Formula; Symmetry; System; Functional; Remark; Result
monoclinic hafnia; P2_1/c; complex of Sc replacing Hf and N replacing O, charge +1, spin 1/2, on the O site with 3 Hf at a mean 2.08 Å, about C1 symmetry, nucleus: O with 3 Hf at 2.05 to 2.11 Å, 2.72 Å from the atom with the most spin; PBEsol on HSE06 geometries; -; "isotropic part of the ¹⁷O hyperfine tensor -8.25 MHz; axial component of the ¹⁷O hyperfine tensor, (A∥ − A_iso)/2 -6.29 MHz; ¹⁷O nuclear quadrupole coupling e²Qq/h -0.72 MHz; N↑ − N↓ in the atom's Voronoi cell 0.039 electrons"
wurtzite ZnO; P63mc; Mn on Zn's site, neutral, 5 unpaired electrons, 1e20 defects/cm³; r²SCAN + T-matrix and Boltzmann transport; "this method missed its lab check; leaves out scattering by the defect's spin or reorientation"; "in-plane (⊥ c) lattice thermal conductivity at 300 K 44.3 W/m·K; κph(300 K) along c 48.6 W/m·K"
h-BN-like ZnO with 8.33% Be substitution on the cation sublattice, layers constrained to be planar; -; clamped to the wurtzite phase's (0001) plane at +3% biaxial strain, one quasi-random Zn44Be4O48 cell; LDA; the same calculation in HSE06 missed its lab check; calculated band-gap energy (counting any defect levels) 1.29 eV
bare Rh(111); -; ordered monolayer of the alkyne C14H26 (R-C≡CH → RCC* + ½ H2, R = dodecyl), 4.02 molecules per nm², 1 per cell; optB88-vdW on rev-vdW-DF2 geometries; not checked against measurements; SAM formation energy per molecule vs the unfunctionalized surface and gas-phase precursor (negative if exothermic) -3.23 eV
clean Al(111); -; Cl atom (bonded to Al of the surface) of the adsorbed product of the step WCl5 → WCl4* + Cl*, coverage 0.91 per nm²; PBEsol ΔSCF on r²SCAN+rVV10 geometries; "its lab check passed, but had no case like this; the product may have lower forms"; BE(Cl 2p3/2) relative to the Fermi edge with single-line experimental calibration 198.11 eV
hexagonal lanthana; P-3m1; complex of a native O interstitial and Al replacing La, charge +1, spin 1/2, about C1 symmetry, nucleus: Al with 4 O at 1.80 to 1.84 Å, part of the defect, 2.33 Å from the atom with the most spin; PBEsol on HSE06 geometries; -; "aluminum-27 nuclear quadrupole coupling eQV_zz/h 8.14 MHz; N↑ − N↓ in the atom's Voronoi cell -0.004 electrons"
Pt(111) slab with a p(2×2) array of O adatoms in threefold fcc positions (¼ monolayer); -; "C atom (in C3H9Si; bonded to 3 H and Si; one of 3 alike) of reacted SiMe3Cl (split into C3H9Si (on O) and Cl (on Pt)), coverage 0.94 per nm²"; r²SCAN ΔSCF on r²SCAN+rVV10 geometries; "its lab check passed, but had no case like this; other products may be lower"; BE(C 1s) relative to the Fermi edge with single-line experimental calibration 283.17 eV
amorphous multicomponent oxide with In, Ga and Zn cations in a mole ratio of 1:4:1; -; "Ga atom (bonded to 6 O; 3.61 Å from the defect) at interstitial H (charge -1; as a hydroxyl; nearest metals Ga at 2.5 Å, Ga at 2.6 Å, In at 2.8 Å, Ga at 2.8 Å and Ga at 3.6 Å)"; r2SCAN; "not checked against measurements; a learned potential made the glass; metals trap two of the electrons, and in HSE06 such forms are almost never as stable as charge +1; without the cell's charged background, about 0.2 eV higher per unit of positive charge; with the core hole its sign may differ"; "initial-state gallium 1s core-electron binding energy minus its mean value in the film without defects -0.26 eV; initial-state chemical shift of the Ga 1s XPS binding energy from the same atom's defect-free value -0.21 eV"
AlSb; F-43m; recoiling Sb atom, bonded to 4 Al, 144-atom cell at 0 K, kicked along [0.17 -1 0.01], 48° from pointing at a bonded neighbour, on a line that passes 1.8 Å from the Al atom 4.8 Å ahead; r²SCAN molecular dynamics; not checked against measurements; "threshold displacement energy for any permanent damage 13.7 eV; threshold displacement energy for Frenkel pair formation (not necessarily involving the struck atom) 13.7 eV"
N_O with an additional F near the a-SiO2/a-InGaZnO4 interface, model 2; -; 1.5 Å into the amorphous InGaZnO4 from interface 1; r2SCAN; "one site in one model; includes a wider rearrangement of the stack; an unsure charge correction; its depth differs with its charge; not checked against measurements"; "F binding energy relative to interstitial F 7.0 Å into a-InGaZnO4, positive if bound, EF at the VBM of a-InGaZnO4 1.22 eV; Eb(F) referenced to F interstitial 7.0 Å inside a-InGaZnO4, bound > 0, EF = midgap of a-InGaZnO4 1.22 eV"
Ni2Al3; P-3m1; Cd replacing Ni, rich limits set by the pure elements or spontaneous vacancies, ignoring other compounds; r2SCAN; not checked against measurements; "solution energy of Cd under Ni-rich conditions, relative to bulk Cd 2.62 eV; solution energy of Cd under Al-rich conditions, relative to bulk Cd 1.02 eV"
As-site O near the Al2O3/In0.5Ga0.5As(001) interface with arsenic-terminated In0.5Ga0.5As; -; 7.3 Å into the In0.5Ga0.5As from interface 1, the upper As-terminated (001) face of In0.5Ga0.5As against Al2O3, at a site bonded to 2 Ga + 2 In; TASK; "one site in one model; shallow levels aren't counted"; "thermodynamically stable charge state for EF at the In0.5Ga0.5As valence band maximum 1 e; stable charge state at the CBM of In0.5Ga0.5As -1 e"